DFT results

Q: What does GGA-PBEsol give for Ca2Ir4ZnGa3 (P-4m2)?
A: The lowest optical phonon frequency at Γ (imaginary shown as negative) is 36.26 cm-1.

Task: estimate the GGA-PBEsol result for Y2Mg3Si2 (C2/m).
Answer: lowest optical phonon frequency at Γ (imaginary shown as negative) 125.6 cm-1

Q: What does MEAM (force field) give for Fe2Mn3Ni2 (Imm2)?
A: The lowest optical phonon frequency at Γ (imaginary shown as negative) is 75.04 cm-1.

Q: What does GGA-PBEsol give for TaTi4V2W2 (C2/m)?
A: The lowest optical phonon frequency at Γ (imaginary shown as negative) is 103.2 cm-1.